{"formula": "Si2Cl6 adsorbed on bare rutile TiO2(110)", "case": "coverage 0.87 per nm², reacted: split into Si2Cl4 (on O) and 2 × Cl (on Ti), 2 Si-Cl bonds opened", "xc": "rev-vdW-DF2//r2SCAN+rVV10", "remark": "not checked against measurements; depends on the slab's thickness; other products may be lower", "reactive adsorption energy relative to the gas-phase molecule (negative = exothermic) [eV]": -2.77}
{"formula": "InMe3 adsorbed on bare W(110)", "case": "coverage 0.88 per nm², reacted: split into InCH3 (on W) and 2 × CH3 (on W), 2 In-C bonds opened", "xc": "vdW-DF2", "remark": "the same calculation in r2SCAN+rVV10 missed its lab check", "reactive adsorption energy relative to the gas-phase molecule (negative = exothermic) [eV]": -2.57}
{"formula": "Cp2Ru on a clean Ni(111) surface", "case": "coverage 1.20 per nm², reacted: split into RuC10H9 (on Ni) and H (on Ni), 1 C-H bond opened", "xc": "r2SCAN+rVV10", "remark": "this method missed its lab check; other products may be lower", "reactive adsorption energy relative to the gas-phase molecule (negative = exothermic) [eV]": -1.46}
{"formula": "SiH3 on 2×1-reconstructed Si0.5Ge0.5(100) with both atoms of each dimer capped by one H", "case": "coverage 0.82 per nm², reacted: SiH4 (with H from the surface, unbound)", "xc": "r2SCAN+rVV10", "remark": "not checked against measurements; one random arrangement of the alloy; other products may be lower", "reactive adsorption energy relative to the gas-phase molecule (negative = exothermic) [eV]": -1.03}
{"formula": "adsorbed XeF2 on hydroxylated bixbyite-type Y2O3(111), 3.1 bridging OH/nm²", "case": "coverage 0.52 per nm², reacted: split into Xe (on Y) and 2 × F (on Y), 2 Xe-F bonds opened", "xc": "RPBE-D3//r2SCAN+rVV10", "remark": "not checked against measurements; other products may be lower", "reactive adsorption energy relative to the gas-phase molecule (negative = exothermic) [eV]": -3.18}
{"formula": "HCl adsorbed on the hydroxylated (0001) surface of α-Al2O3, with 15.3 bridging OH groups per nm²", "case": "coverage 0.73 per nm², reacted: split into Cl (unbound) and H (on O), 1 Cl-H bond opened", "xc": "HSE06-D3//r2SCAN+rVV10", "remark": "not checked against measurements; other products may be lower", "reactive adsorption energy relative to the gas-phase molecule (negative = exothermic) [eV]": -1.07}
{"formula": "WF6 adsorbed on OH-terminated amorphous SiO2 (4.1 OH nm⁻²)", "case": "coverage 0.69 per nm², reacted: split into WF5 (on O) and F (on Si), 1 W-F bond opened", "xc": "HSE06-D3//r2SCAN+rVV10", "remark": "the same calculation in r2SCAN+rVV10 missed its lab check; one small patch, and a learned potential made the glass; the surface is metastable, as it has a lower form; other products may be lower", "reactive adsorption energy relative to the gas-phase molecule (negative = exothermic) [eV]": -1.66}
{"formula": "HF adsorbed on bare monoclinic HfO2(-111)", "case": "coverage 0.76 per nm², reacted: split into F (on Hf) and H (on O), 1 F-H bond opened", "xc": "rev-vdW-DF2//r2SCAN+rVV10", "remark": "not checked against measurements", "reactive adsorption energy relative to the gas-phase molecule (negative = exothermic) [eV]": -1.96}
{"formula": "InMe3 adsorbed on Mo(110), with half a layer of O in threefold hollows (2×1)", "case": "coverage 0.89 per nm², reacted: split into InCH3 (on Mo) and 2 × CH3 (on Mo), 2 In-C bonds opened", "xc": "rev-vdW-DF2", "remark": "not checked against measurements; other products may be lower", "reactive adsorption energy relative to the gas-phase molecule (negative = exothermic) [eV]": -2.01}
{"formula": "SiHMe3 adsorbed on Ir(111), with a quarter layer of O in fcc hollows (2×2)", "case": "coverage 0.98 per nm², reacted: split into SiC3H9 (on O) and H (on O), 1 Si-H bond opened", "xc": "r2SCAN+rVV10", "remark": "not checked against measurements; other products may be lower", "reactive adsorption energy relative to the gas-phase molecule (negative = exothermic) [eV]": -2.49}
{"formula": "acetone adsorbed on Si(100)-(2×1), with one OH and one H on each dimer, and every OH on the same side of the row", "case": "coverage 0.85 per nm², reacted: C3H7O (with H from the surface, on Si)", "xc": "HSE06-D3//r2SCAN+rVV10", "remark": "not checked against measurements; other products may be lower", "reactive adsorption energy relative to the gas-phase molecule (negative = exothermic) [eV]": -1.72}
{"formula": "Hf(NEtMe)4 adsorbed on amorphous InGaZnO4 with 6.9 OH per nm²", "case": "coverage 0.43 per nm², reacted: HfC12H33N4 (with H from the surface, on Ga and O)", "xc": "HSE06-D3//r2SCAN+rVV10", "remark": "not checked against measurements; one small patch, and a learned potential made the glass; the surface is metastable, as it has a lower form; other products may be lower", "reactive adsorption energy relative to the gas-phase molecule (negative = exothermic) [eV]": -3.56}